First-principles data

With PBEsol, we obtain for a Cl6NaRb2Rh(11-20) slab (#164) (10.4 Å slab) a surface energy per unit area of 0.16 J/m^2.